When the neutral titanium self-interstitial in Ba3TaTi2O9 in P4/mmm, tetragonal (periodic cell with 30 atoms) is calculated with PBE, the DOS near E_F (about ±0.4 eV) is 0.344 states/eV per atom.

We ran PBE+D3(BJ) on arsenic substituting for tellurium (site 2 of 4) in InGaSeTe in P3m1, trigonal (x_As = 25%) and found that its cell length a is 4.029 Å, its lattice parameter c is 32.70 Å, its avg. dopant–NN distance (3 neighbors) is 2.455 Å and its relative change in mean atomic volume is -3.367 %.

When the (11-20) Föppl-structure lithium peroxide surface (d_slab = 6.3 Å) is calculated with PW91 (remark: doubtful: it includes the strain energy of another functional's geometry), the surface energy σ is 0.98 J m-2.

When a sheet of HfSSe in P21/m (2 layers) is calculated with rev-vdW-DF2, the EA is 5.22 eV.